Computed values

Formula & Symmetry & Method & Remark & E_f [eV/atom] \\
\hline
cubic GaLaO3 & - & mBEEF & - & -2.90 \\
As2TaW & #44 & AM05 & doubtful: it includes the strain energy of another functional's geometry & -0.26 \\
Li2NbS4V & #187 & SevenNet-l3i5 (machine-learned potential) & - & -1.20 \\
Au6CrPd2 & #12 & PBEsol & - & -0.04 \\
GaHf2Ni4Zn & #164 & mBEEF & doubtful: it includes the strain energy of another functional's geometry & -0.57 \\
BaO6RhSe & #149 & PBEsol & - & -1.40 \\
Pt2FeCo & Imm2 & PBEsol & - & -0.02 \\
GeO4Sn2Zn & #6 & LDA & doubtful: it includes the strain energy of another functional's geometry & -1.42 \\